First-principles data

La6SiSe2S3 (space group C2/m) | r²SCAN+rVV10 | Im ε_inter at ħω = 3 eV: 4.6 | Im ε_inter at ħω = 5 eV: 6.3
Cs2SiSe2S (space group C2/m) | r²SCAN+rVV10 | electron effective mass me* at 13° to [101]: 0.81 m₀ | electron effective mass along [010]: 2.7 m₀ | electron effective mass me* at 9° to [10−1]: 2.9 m₀